Simulation summary

Task: estimate the HSE06 hybrid DFT result for tetragonal Mn3PtN in P-4m2.
Answer: calculated energy gap 0.0 eV